{"compound": "orthorhombic potassium lithium cadmium chloride K₂LiCdCl₅", "space_group": "Cmc2₁", "method": "r2SCAN+rVV10", "electron occupation of the 3p subshell per potassium atom": 6.0, "occupied K 3p band center relative to the valence band maximum [eV]": -10.99, "electron occupation of the 4d subshell per cadmium atom": 10, "occupied Cd 4d band center relative to the valence band maximum [eV]": -6.48, "electron occupation of the 3p subshell per chlorine atom": 5.7, "occupied Cl 3p band center relative to the valence band maximum [eV]": -1.07}
{"compound": "cubic scandium thallium boride Sc₃TlB", "space_group": "Pm3̄m", "method": "r²SCAN", "electron occupation of the 3d subshell per scandium atom": 1.7, "occupied Sc 3d band centre relative to E_F [eV]": -1.20, "electron occupation of the 6s subshell per thallium atom": 1.4, "occupied Tl 6s band centre relative to E_F [eV]": -6.28, "electron occupation of the 6p subshell per thallium atom": 2.9, "occupied Tl 6p band centre relative to E_F [eV]": -1.06}
{"compound": "tetragonal lanthanum platinum gold germanide La₂PtAu₃Ge₄", "space_group": "P4̄m2", "method": "r²SCAN", "electron occupation of the 5d subshell per gold atom": 9.5, "occupied Au 5d band centre relative to E_F [eV]": -5.51, "electron occupation of the 4s subshell per germanium atom": 1.5, "occupied Ge 4s band centre relative to E_F [eV]": -8.80, "electron occupation of the 4p subshell per germanium atom": 2.9, "occupied Ge 4p band centre relative to E_F [eV]": -3.59}
{"compound": "triclinic C₉H₉NO₃", "space_group": "P1̄", "method": "r2SCAN+rVV10", "electron occupation of the 2p subshell per nitrogen atom": 1.9, "occupied N 2p band center relative to the valence band maximum [eV]": -7.93}
{"compound": "Sc3Ni2CuAl3", "space_group": "P-62m", "method": "r²SCAN", "electron occupation of the 3d subshell per scandium atom": 1.9, "occupied Sc 3d band centre relative to E_F [eV]": -1.88, "electron occupation of the 3d subshell per nickel atom": 8.9, "occupied Ni 3d band centre relative to E_F [eV]": -1.95, "electron occupation of the 3d subshell per copper atom": 9.7, "occupied Cu 3d band centre relative to E_F [eV]": -3.90}
{"compound": "triclinic C₁₀H₁₇NO", "space_group": "P1̄", "method": "r2SCAN+rVV10", "electron occupation of the 2p subshell per carbon atom": 2.9, "occupied C 2p band center relative to the valence band maximum [eV]": -4.48, "electron occupation of the 1s subshell per hydrogen atom": 0.7, "occupied H 1s band center relative to the valence band maximum [eV]": -4.76, "electron occupation of the 2p subshell per oxygen atom": 4.5, "occupied O 2p band center relative to the valence band maximum [eV]": -4.58}
{"compound": "monoclinic rubidium mercury gold iodide Rb₂HgAuI₆", "space_group": "C2/m", "method": "r2SCAN+rVV10", "electron occupation of the 5p subshell per iodine atom": 5.5, "occupied I 5p band center relative to the valence band maximum [eV]": -2.41}
{"compound": "rhombohedral KUB₂O₆", "space_group": "R3̄", "method": "r2SCAN+U", "electron occupation of the 2p subshell per boron atom": 1.0, "occupied B 2p band center relative to the valence band maximum [eV]": -4.75, "electron occupation of the 2p subshell per oxygen atom": 4.8, "occupied O 2p band center relative to the valence band maximum [eV]": -3.17}
{"compound": "hexagonal Sc₁₀Ge₃As₃", "space_group": "P6̄2m", "method": "r²SCAN", "electron occupation of the 4s subshell per arsenic atom": 1.6, "occupied As 4s band centre relative to E_F [eV]": -11.81, "electron occupation of the 4p subshell per arsenic atom": 4.0, "occupied As 4p band centre relative to E_F [eV]": -3.80}
{"compound": "K2AgPdF6", "space_group": "Fm-3m", "method": "r²SCAN", "electron occupation of the 3p subshell per potassium atom": 6.0, "occupied K 3p band centre relative to E_F [eV]": -13.17, "electron occupation of the 4d subshell per silver atom": 9.6, "occupied Ag 4d band centre relative to E_F [eV]": -2.49, "electron occupation of the 4d subshell per palladium atom": 8.1, "occupied Pd 4d band centre relative to E_F [eV]": -3.10}
{"compound": "cubic strontium ruthenium tantalum oxide Sr₂RuTaO₆", "space_group": "Fm3̄m", "method": "r²SCAN", "electron occupation of the 4d subshell per ruthenium atom": 6.2, "occupied Ru 4d band centre relative to E_F [eV]": -3.09, "electron occupation of the 5d subshell per tantalum atom": 2.5, "occupied Ta 5d band centre relative to E_F [eV]": -6.12, "electron occupation of the 2p subshell per oxygen atom": 5.1, "occupied O 2p band centre relative to E_F [eV]": -4.94}
{"compound": "monoclinic sodium copper cobalt oxide NaCuCoO₄", "space_group": "P2/m", "method": "r2SCAN+U", "electron occupation of the 3d subshell per copper atom": 8.8, "occupied Cu 3d band centre relative to E_F [eV]": -4.37, "electron occupation of the 3d subshell per cobalt atom": 7.1, "occupied Co 3d band centre relative to E_F [eV]": -2.45, "electron occupation of the 2p subshell per oxygen atom": 4.9, "occupied O 2p band centre relative to E_F [eV]": -3.50}